Computed values

Q: What does GGA-PBE give for the (11-20) face of AlInCdO4 [#160] (8.4 Å slab)?
A: The electron affinity is 4.68 eV.